{"compound": "gas-phase ion-pair formation e⁻ + GaMe2(SiMe3) → GaMe2⁺ + SiMe3⁻ + e⁻", "method": "PBE0-D3(BJ)//ωB97X-D3(BJ)", "remark": "not checked against measurements", "thermochemical threshold energy at 0 K [eV]": 8.04}
{"compound": "reaction CoHCl2(g) + e⁻ → CoCl2(g) + H⁻(g)", "method": "PBE0-D3(BJ)//ωB97X-D3(BJ)", "remark": "not checked against measurements", "thermochemical threshold energy at 0 K [eV]": 0.56}
{"compound": "CHF2CFCF3⁻ + H dissociation channel of electron attachment to an isolated CF3CHFCHF2 molecule", "system": "parent molecule: 1,1,1,2,3,3-hexafluoropropane", "method": "r2SCAN-D4//ωB97X-D3(BJ)", "remark": "not checked against measurements", "thermochemical threshold energy at 0 K [eV]": 1.89}
{"compound": "the gas-phase ion-pair formation e⁻ + WOCl4(SMe2) → WOCl3(SMe2)⁺ + Cl⁻ + e⁻", "method": "r2SCAN-D4//ωB97X-D3(BJ)", "remark": "not checked against measurements", "thermochemical threshold energy at 0 K [eV]": 6.42}
{"compound": "gas-phase ion-pair formation e⁻ + RuMe(CO)2 → Ru(CO)2⁺ + CH3⁻ + e⁻", "method": "r2SCAN-D4//ωB97X-D3(BJ)", "remark": "not checked against measurements", "thermochemical threshold energy at 0 K [eV]": 9.87}
{"compound": "gas-phase dissociative ionization e⁻ + GeH3(NEtMe) → GeH3 + NEtMe⁺ (rearranged) + 2 e⁻", "method": "CCSD(T)//ωB97X-D3(BJ)", "remark": "not checked against measurements", "thermochemical threshold energy at 0 K [eV]": 8.28}
{"compound": "gas-phase dissociative ionization e⁻ + 4-ClC6H4NH2 → C6H5ClN⁺ (SMILES [NH]c1ccc(Cl)cc1) + H + 2 e⁻", "system": "parent molecule: 4-chloroaniline", "method": "CCSD(T)//ωB97X-D3(BJ)", "thermochemical threshold energy at 0 K [eV]": 11.71}
{"compound": "the gas-phase dissociative electron attachment e⁻ + Mg(NMe2) → Mg + NMe2⁻", "method": "ωB97M-V//ωB97X-D3(BJ)", "remark": "not checked against measurements", "thermochemical threshold energy at 0 K [eV]": 0.56}
{"compound": "gas-phase dissociative ionization e⁻ + GaMe(OMe)2 → GaMe(OMe)⁺ + OCH3 + 2 e⁻", "method": "r2SCAN-D4//ωB97X-D3(BJ)", "remark": "not checked against measurements", "thermochemical threshold energy at 0 K [eV]": 10.29}
{"compound": "breakup of a free Zn(OAc) molecule into atomic zinc and OAc⁻ on electron capture", "method": "PBE0-D3(BJ)//ωB97X-D3(BJ)", "remark": "not checked against measurements", "thermochemical threshold energy at 0 K [eV]": -1.05}
{"compound": "gas-phase dissociative ionization e⁻ + YCp → Y⁺ + Cp + 2 e⁻", "method": "B2GP-PLYP-D3(BJ)//ωB97X-D3(BJ)", "remark": "not checked against measurements; a ground state's spin is unsure", "thermochemical threshold energy at 0 K [eV]": 10.35}
{"compound": "reaction InCl2(NH2)(g) + e⁻ → InCl(NH2)(g) + Cl⁻(g)", "method": "PBE0-D3(BJ)//ωB97X-D3(BJ)", "remark": "not checked against measurements", "thermochemical threshold energy at 0 K [eV]": 0.26}
{"compound": "O⁻ formation from gaseous CHF2O by electron-induced ion-pair dissociation, leaving CHF2⁺", "system": "parent molecule: difluoromethoxy radical", "method": "r2SCAN-D4//ωB97X-D3(BJ)", "remark": "not checked against measurements", "thermochemical threshold energy at 0 K [eV]": 11.64}
{"compound": "gas-phase ion-pair formation e⁻ + AsPhCl2 → AsCl2⁻ + Ph⁺ + e⁻", "method": "B2GP-PLYP-D3(BJ)//ωB97X-D3(BJ)", "remark": "not checked against measurements; a ground state's spin is unsure", "thermochemical threshold energy at 0 K [eV]": 9.63}
{"compound": "gas-phase ion-pair formation e⁻ + YCl3(SMe2) → YCl3⁻ + Me2S⁺ + e⁻", "method": "PBE0-D3(BJ)//ωB97X-D3(BJ)", "remark": "not checked against measurements", "thermochemical threshold energy at 0 K [eV]": 8.20}
{"compound": "gas-phase dissociative electron attachment e⁻ + AlMe2(GeH3) → AlMe(GeH3) + CH3⁻", "method": "r2SCAN-D4//ωB97X-D3(BJ)", "remark": "not checked against measurements", "thermochemical threshold energy at 0 K [eV]": 3.31}
{"compound": "reaction SiFBrI2(g) + e⁻ → SiFBrI(g) + I⁻(g)", "method": "r2SCAN-D4//ωB97X-D3(BJ)", "remark": "not checked against measurements", "thermochemical threshold energy at 0 K [eV]": -0.07}
{"compound": "the gas-phase dissociative ionization e⁻ + Mo(EtCp)(CO)(NO) → Mo(EtCp)(CO)⁺ + NO + 2 e⁻", "method": "PBE0-D3(BJ)//ωB97X-D3(BJ)", "remark": "not checked against measurements", "thermochemical threshold energy at 0 K [eV]": 9.56}
{"compound": "process e⁻ + C2H5 → CH3⁻ + CH2 (DEA, gas phase)", "system": "parent molecule: ethyl radical", "method": "B2GP-PLYP-D3(BJ)//ωB97X-D3(BJ)", "remark": "not checked against measurements", "thermochemical threshold energy at 0 K [eV]": 4.23}
{"compound": "As(CF3)⁻ + H dissociation channel of electron attachment to an isolated AsH(CF3) molecule", "method": "r2SCAN-D4//ωB97X-D3(BJ)", "remark": "not checked against measurements", "thermochemical threshold energy at 0 K [eV]": 1.21}
{"compound": "reaction TaOF2(g) + e⁻ → TaF2(g) + O⁻(g)", "method": "B2GP-PLYP-D3(BJ)//ωB97X-D3(BJ)", "remark": "not checked against measurements; a ground state's spin is unsure", "thermochemical threshold energy at 0 K [eV]": 6.77}
{"compound": "the gas-phase dissociative ionization e⁻ + dmbd → CH3C(CH2)C(CH)CH3⁺ (rearranged) + H + 2 e⁻", "system": "parent molecule: 2,3-dimethyl-1,3-butadiene", "method": "CCSD(T)//ωB97X-D3(BJ)", "thermochemical threshold energy at 0 K [eV]": 11.08}
{"compound": "reaction ReO3(OH)(g) + e⁻ → ReO2(OH)(g) + O⁻(g)", "method": "PBE0-D3(BJ)//ωB97X-D3(BJ)", "remark": "not checked against measurements", "thermochemical threshold energy at 0 K [eV]": 4.53}
{"compound": "the gas-phase dissociative ionization e⁻ + SnMe3(SiH3) → SnMe3 + SiH3⁺ + 2 e⁻", "method": "B2GP-PLYP-D3(BJ)//ωB97X-D3(BJ)", "remark": "not checked against measurements", "thermochemical threshold energy at 0 K [eV]": 10.90}